Calculated properties

We ran r2SCAN meta-GGA on monoclinic intermetallic Re3CoOs (P21/m) and found that its ρ_calc is 19.60 g/cc, its atomisation energy per atom is 7.11 eV per atom and its density of states at the Fermi level is 0.703 per eV per atom. We ran r2SCAN meta-GGA on hexagonal intermetallic MoGaAl4 (P6322) and found that its mean atomic volume is 15.1 Å³ per atom. When tetragonal dysprosium nickel copper silicide DyNiCuSi2 (P4/nmm) is calculated with r2SCAN meta-GGA, the intrinsic resistivity at 300 K is 11.1 uOhm cm. When cubic AlC4Hf12Mg3N12 (Im-3m) is calculated with r2SCAN meta-GGA, the bulk modulus K is 252 GPa. We ran r2SCAN meta-GGA on the (011) surface plane of triclinic lead rhenium oxide Pb2Re2O9 (P-1) and found that its surface energy σ is 0.11 J m-2. We ran r2SCAN+U on orthorhombic BiCu4O12TlW2 (P212121) and found that its calculated Eg^dir is 1.80 eV. We ran r2SCAN meta-GGA on tetragonal Ir2PtSb3TaY2 (I-4m2) and found that its enthalpy of formation is -1.03 eV per atom. We ran r2SCAN+U, with HSE06's ε∞ on orthorhombic gadolinium titanium molybdenum oxide GdTiMoO6 (P212121) and found that its static relative permittivity is 44.0. When tetragonal F2OPb2 (P42/nmc) is calculated with r2SCAN meta-GGA, the conduction-band effective mass is 0.59 mₑ. When tetragonal barium zirconium titanium oxide Ba8ZrTi7O24 (I4mm) is calculated with r2SCANh, the enthalpy of formation is -3.45 eV per atom. When tetragonal iridium vanadium oxide IrVO4 (I41md) (gap: HSE06, wavelength: 365, period: 100, width: 30, height: 150) is calculated with Meep, on r2SCAN+U, the wire-grid polarizer extinction ratio at 365 nm is 12.5 dB and the transmittance of the wire-grid polariser at a wavelength of 365 nm is 72 %. We ran r2SCAN meta-GGA on the (103) surface of HfTi2N3 (Immm) and found that its electron work function is 2.43 eV.